Q: What does LAK + Landauer transport give for the Σ59 (553)[1-10] symmetric tilt grain boundary in fcc Ir (remark: the same calculation in r2SCAN missed its lab check)?
A: The resistance–area product (RA) is 0.586 fΩ m², the electron reflection coefficient R (mean) is 52.7 % and the Landauer conductance per unit area is 0.8991 ×10¹⁵ S/m².

Q: What does PBEsol with spin–orbit coupling + Landauer transport give for the bcc W(110)/F/bcc W(110) junction with 3.5 F atoms per nm² (listed from the bottom up, close-packed rows parallel) (remark: the same calculation in r2SCAN missed its lab check on sharp joins of pure metals; an idealized interface)?
A: The resistance–area product (RA) is 0.802 fΩ m², the electron reflection coefficient R (mean) is 37.4 % and the Landauer conductance per unit area is 0.4669 ×10¹⁵ S/m².

Q: What does PBEsol + Landauer transport give for the Σ7 (21-30)[0001] symmetric tilt grain boundary in hcp Ru (remark: the same calculation in r2SCAN missed its lab check)?
A: The resistance–area product (RA) is 0.580 fΩ m², the electron reflection coefficient R (mean) is 45.8 % and the Landauer conductance per unit area is 0.7896 ×10¹⁵ S/m².

Q: What does LAK + Landauer transport give for 6.9 B atoms per nm² between two CsCl-type NiAl(110) crystals (listed from the bottom up, close-packed rows parallel) (remark: the same calculation in r2SCAN missed its lab check on sharp joins of pure metals; an idealized interface; a lower structure may exist)?
A: The resistance–area product (RA) is 0.717 fΩ m², the electron reflection coefficient R (mean) is 42.4 % and the Landauer conductance per unit area is 0.5905 ×10¹⁵ S/m².